Computed values

the oxygen vacancy with an added nitrogen atom near the interface of orthorhombic HfO2(100) deposited on amorphous SiO2 (0.7 Å into the orthorhombic HfO2 from interface 1) was studied in HSE06 hybrid DFT (remark: one site in one model; the defect moves or rebonds away from this site; includes a wider rearrangement of the stack; its depth differs with its charge; this method missed its lab check), where its Fermi energy, from the orthorhombic HfO2 VBM, at which charge states +5 and +3 are equally stable equals 1.80 eV.